Calculated properties

At the DFT-r2SCAN level, Sillén-type BaBiO2Br (Cmcm) shows a V/N of 23.4 A^3/atom.

According to r2SCAN+rVV10, trigonal BiScTeO₆ (#163) has a V/N of 13.4 A^3/atom.

At the DFT-r2SCAN level, rhombohedral Sc₃MoO₆ (#148) shows a largest site-resolved magnetic moment of 1.64 μ_B, a saturation magnetic polarisation J_s of 0.00 T and an energy by which FM order is favored over the best competing order of -7 meV per magnetic atom.

At the RPBE level, the (100) surface of BaGaAlTe4 (P4/nbm) (remark: relaxed again to a volume 10% larger than its try's) shows a RPBE adsorption energy of H of 1.30 eV.

At the DFT-r2SCAN level, the (100) surface of TiAl3-type Pd3Tl (I4/mmm) shows an E_surf of 1.28 J m-2.

According to DFT-r2SCAN, monoclinic HfTe₄ (#11) has a net magnetic moment μ of 0.00 μB/atom.

According to DFT-r2SCAN, Cd15TcO8Te8 (C2) (remark: the magnetic order is undecided) has a net magnetic moment μ of 0.09 μB/atom.

At the DFT-r2SCAN level, monoclinic ordered Gd₃In₀.₁₂₅Ga₀.₈₇₅O₆ (#8) shows a ΔH_f of -3.33 eV/atom.

At the DFT-r2SCAN level, monoclinic Li₂Cd₂O₃ (#12) shows a V/N of 11.8 A^3/atom.

According to DFT-r2SCAN, the (10-12) surface of Y2CuGeBi (P63/mmc) has an electron work function of 3.46 eV.

At the RPBE level, a (111)-oriented surface of cubic Zr₂Ir₆B (#225) (slab: large) shows a RPBE adsorption energy of O of -0.21 eV.

At the DFT-r2SCAN level, the (170) surface of TmAuAl2 (Cmcm) shows an electron work function of 4.12 eV.

At the r2SCAN+rVV10 level, tetragonal Cu₈Ga (#139) shows a net magnetic moment μ of 0.00 μB/atom.

At the DFT-r2SCAN level, FePt8Ga7Sn8 (F-43m) shows a ΔH_f of -0.50 eV/atom.

According to DFT-r2SCAN, a (210)-oriented surface of cubic Mn₂VAl (#225) has an electron work function of 4.03 eV.

According to DFT-HSE06, orthorhombic Ag₅SiO₄ (#58) has a ΔH_f of -0.89 eV/atom.

According to DFT-r2SCAN, InAlN2 (P1) (no spin) has a ΔH_f of -0.79 eV/atom.

At the r2SCAN+U+rVV10 level, mcbirneyite (Cu₃V₂O₈) shows a modulus of rigidity of 35 GPa and a Young modulus of 92 GPa.

At the HSE06 with spin-orbit coupling level, Ag2InBSe4 (I-4) shows a calculated band gap of 1.50 eV.

According to r2SCAN+rVV10, tetragonal BaCdSbF (#129) has a ΔH_f of -2.05 eV/atom.

According to DFT-r2SCAN, monoclinic Sc₈As₄Se₃ (#12) has a compression modulus of 82 GPa.

According to r2SCAN+rVV10, hexagonal TbZnGe (#194) has a compression modulus of 89 GPa.

At the DFT-r2SCAN level, rhombohedral Co₁₀Ge₃O₁₆ (#166) shows a ΔH_f of -1.35 eV/atom.

According to DFT-HSE06, tetragonal ordered Cd₀.₅Zn₀.₅GeAs₂ (#82) has a calculated band gap of 0.68 eV.